First-principles data

Within r2SCAN+rVV10, ScS(100) grown on CrSBr(001) (remark: this method failed a lab check: work of separation) is found to have a work of separation of 0.685 J/m². Within r2SCAN+rVV10, Cu<sub>6</sub>Sn<sub>5</sub>(100) grown on cubic CdS(110) (remark: this method failed a lab check: work of separation) is found to have a work of separation of 0.932 J/m².